{"formula": "Zn5Pt3Y2", "sg": "Cmc21, #36", "xc": "r2SCAN", "mean atoms-in-molecules (AIM) basin volume for Y [Å³]": 14.8, "mean atoms-in-molecules (AIM) basin volume for Pt [Å³]": 25.0, "mean atoms-in-molecules (AIM) basin volume for Zn [Å³]": 14.7}
{"formula": "Cu2LaSb2", "sg": "Cmcm, #63", "xc": "r2SCAN", "Bader partial charge averaged over La sites [e]": 1.51, "Bader partial charge averaged over Cu sites [e]": -0.07, "Bader partial charge averaged over Sb sites [e]": -0.68}
{"formula": "Rh2HgSe4", "sg": "Fd-3m, #227", "xc": "HSE06", "computed smallest valence-to-conduction band separation at the same k-point [eV]": 1.14, "computed energy gap including spin-orbit interaction [eV]": 0.79, "computed spin-orbit-corrected direct band-gap energy [eV]": 1.01}
{"formula": "GaZn3Pd4Ba2", "sg": "P-4m2, #115", "xc": "r2SCAN", "4s-projected electron count per Ga site in the occupied bands": 1.5, "occupied Ga 4s band center relative to the Fermi level [eV]": -6.11, "4p-projected electron count per Ga site in the occupied bands": 2.4, "occupied Ga 4p band center relative to the Fermi level [eV]": -2.78}
{"formula": "RuLaGeSi2", "sg": "I4mm, #107", "xc": "r2SCAN", "unscreened Drude plasma frequency ħω_p [eV]": 4.04, "lowest unscreened intraband plasma energy over electric-field directions [eV]": 3.61, "lowest plasmon energy [eV]": 15.93, "total solar absorptance of an opaque surface [%]": 44, "daylight transmittance of a 10 nm film [%]": 23, "spectral extent of optical hyperbolicity [eV]": 0.00}
{"formula": "PdCo2Sc4", "sg": "R-3m, #166", "xc": "r2SCAN", "electronic density of states at the Fermi level N(EF) [per eV per atom]": 0.50}
{"formula": "Ir7Ru4Ni", "sg": "P-1, #2", "xc": "r2SCAN", "nickel 3d density of states at the Fermi energy per eV per nickel atom": 1.13, "ruthenium 4d density of states at the Fermi energy per eV per ruthenium atom": 1.07, "iridium 5d density of states at the Fermi energy per eV per iridium atom": 0.78}
{"formula": "Sn3PdRh2Mg3", "sg": "P-62m, #189", "xc": "r2SCAN", "DOS(EF) (with SOC) [per eV per atom]": 0.21}
{"formula": "Mn3LuRa4O12", "sg": "R-3m, #166", "xc": "r2SCAN+U", "ρλ figure of merit along the worst transport axis [×10⁻¹⁶ Ω m²]": 94.2, "spin polarisation of the current [%]": 98}
{"formula": "Be3(PO4)2·2H2O", "sg": "C2/c", "xc": "r2SCAN shifted to the HSE06 gap", "refractive index n (λ → ∞)": 1.55, "clamped-ion dielectric permittivity ε(∞)": 2.40, "n at 589 nm": 1.56, "birefringence in the long-wavelength limit": 0.021, "optical anisotropy Δn (589 nm)": 0.021, "V-number": 97}
{"formula": "AlFeCo2", "sg": "P4/mmm, #123", "xc": "r2SCAN", "elastic modulus c11 [GPa]": 314, "elastic modulus c12 [GPa]": 144, "elastic modulus c13 [GPa]": 143, "elastic modulus c33 [GPa]": 303, "elastic modulus c44 [GPa]": 155, "elastic modulus c66 [GPa]": 149}
{"formula": "AlTaZr2", "sg": "Pmmm, #47", "xc": "r2SCAN", "electronic density of states at the Fermi level N(EF) [per eV per atom]": 0.76}
{"formula": "Ba2O3H2", "sg": "C2/m, #12", "xc": "r2SCAN", "effective mass mn* for electrons 2° away from the c axis [m₀]": 0.54, "electron effective mass along b [m₀]": 0.56, "me* at 2° from the (100) plane normal [m₀]": 1.8}
{"formula": "Na3Li3MgI8", "sg": "R-3m", "xc": "r2SCAN+rVV10", "Bader partial charge averaged over Na sites [e]": 0.86, "Bader partial charge averaged over Li sites [e]": 0.91, "Bader partial charge averaged over Mg sites [e]": 1.68, "Bader partial charge averaged over I sites [e]": -0.87}
{"formula": "CuNbO3", "sg": "C2/m", "xc": "r2SCAN", "elastic modulus c11 [GPa]": 100, "elastic modulus c12 [GPa]": 30.9, "elastic modulus c13 [GPa]": 49.2, "elastic modulus c22 [GPa]": 86.0, "elastic modulus c23 [GPa]": 34.1, "elastic modulus c33 [GPa]": 181}
{"formula": "K3FrS2", "sg": "Pmc21, #26", "xc": "r2SCAN+rVV10 shifted to the HSE06 gap", "refractive index n (λ → ∞)": 1.90, "clamped-ion dielectric permittivity ε(∞)": 3.60, "n at 589 nm": 1.98, "birefringence in the long-wavelength limit": 0.015, "optical anisotropy Δn (589 nm)": 0.021, "V-number": 15}